DFT results

amorphous phase of InGaZnO4 (3 K/ps quench), O atom (bonded to 3 In and 1 Ga; 3.96 Å from the defect) at interstitial H (charge -1; as H on metal; nearest metals Zn at 1.6 Å, Zn at 1.9 Å, In at 2.5 Å, Zn at 2.7 Å and In at 2.8 Å); HSE06 on r²SCAN geometries (remark: such values missed their lab check; a learned potential made the glass; usually not the lowest form at this charge; includes a lasting rearrangement of the glass); ¹⁷O C_Q: 2.53 MHz
amorphous SiO2 with 4.1 OH per nm², surface O atom (bonded to Si, and to Si of the adsorbate; 0.4 Å below the adsorbate-free surface's top heavy atom) beside the adsorbed product of the step O-Si(nPr)(OMe)2* + H2O → O-Si(nPr)(OH)(OMe)* + MeOH (earlier: Si(nPr)(OMe)3 binds at O-H and loses OMe as MeOH), coverage 0.69 per nm²; r²SCAN ΔSCF on r²SCAN+rVV10 geometries (remark: its lab check passed, but had no case like this; one small patch, and a learned potential made the glass; the surface is metastable, as it has a lower form; the product may have lower forms); O 1s core-level binding energy (CLBE, from the surface's pre-adsorption vacuum level, aligned to one measured peak): 537.76 eV; O 1s binding energy shift relative to the substrate peak: -0.45 eV; initial-state term of ΔEB(O 1s) relative to the substrate line: -0.48 eV; final-state term of ΔEB(O 1s) relative to the substrate peak: 0.03 eV